DFT results

r2SCAN+rVV10 run on strontium tin antimonide (Sr3Sn4Sb) (space group I4/mcm) finished: volume = 31.5 Å³ per atom
HSE06 run on manganese molybdenum oxide (Mn2Mo3O8) (space group P6_3mc) finished: computed least direct gap = 2.46 eV
r2SCAN run on Ti3RhC2 (space group P63/mmc), (0001) surface (remark: on the Rh side of (0001), nearest to Rh) finished: barrier to splitting gaseous H2 in r2SCAN = 0.103 eV
the study of a defect (r2SCAN, against HSE06's band edges) run on zinc indium gallium oxide (ZnInGaO4) (space group R3m), Cr replacing Ga (Cr_Ga) finished: defect's formation energy in mid-gap, under the growth that favours it = 0.57 eV
r2SCAN run on intermetallic MgPt2Ga2 (space group P-3m1) finished: net moment = 0.00 μB per atom
r2SCAN run on Gd3Al5O12 garnet, (100)-oriented surface finished: surface energy = 1.73 J/m²
GW (G₀W₀@r2SCAN) run on ZnInAsTe (space group R3m), start: r²SCAN finished: computed band gap = 1.11 eV
HSE06 run on AgBSe2 (space group I-42d) finished: computed least direct gap = 2.56 eV, computed band gap with spin-orbit coupling = 2.52 eV
r2SCAN+rVV10 run on Y5Fe2Te2 (space group Cmcm) finished: shear modulus = 38 GPa, Young's modulus = 94 GPa
r2SCAN run on magnesium silicide (Mg3Si2) (space group P4/mbm) finished: density = 2.25 g/cm³, energy above competing phases = 125 meV/atom, cohesive energy = 2.95 eV/atom, states at Fermi level = 0.23 per eV per atom
HSE06, as a correction to r2SCAN+rVV10 run on ordered Mg0.5Hg0.5Te (space group I-42d), (110)-oriented surface finished: ionisation energy by HSE06 = 5.82 eV, electron affinity by HSE06 at the most stable face = 4.19 eV
r2SCAN run on Pt18AlSiB15P (space group Cm), no spin finished: energy of formation = -0.24 eV per atom